orthorhombic PdNiGeSi [Pmm2], point defect Cu_Ni, x_Cu = 25% | PW91 | mean density of states in a window of roughly ±0.4 eV centred on EF: 0.351 states/eV per atom
orthorhombic SrPdPtAs2 [Cmme] | DFT (PBEsol) | mean density of states in a window of roughly ±0.4 eV centred on EF: 0.483 states/eV per atom
rhombohedral Hf8B3NO4 [R-3m] | AM05 | mean density of states in a window of roughly ±0.4 eV centred on EF: 0.282 states/eV per atom
TaNb2WO8 [Cmm2] | DFT (r2SCAN) | mean density of states in a window of roughly ±0.4 eV centred on EF: 0.386 states/eV per atom
MoSi2-type Hf2Cu [I4/mmm], Zr substituting for Hf, under -0.8% of biaxial strain in the (001) plane, 10% Zr | DFT (PBEsol) | mean density of states in a window of roughly ±0.4 eV centred on EF: 0.605 states/eV per atom
Ta2N [P-31m] | DFT (PBEsol) | mean density of states in a window of roughly ±0.4 eV centred on EF: 0.361 states/eV per atom
orthorhombic MnPBr [Pca21] | DFT (PBE) (remark: not the ground state) | mean density of states in a window of roughly ±0.4 eV centred on EF: 0.661 states/eV per atom | spin polarisation near the Fermi level: -71.65 % | maximum atom-resolved spin moment: 1.141 Bohr magnetons
cubic Pd3Li [Pm-3m], point defect Pb_Li, sublattice concentration 1/8 | DFT (PBE) | mean density of states in a window of roughly ±0.4 eV centred on EF: 0.856 states/eV per atom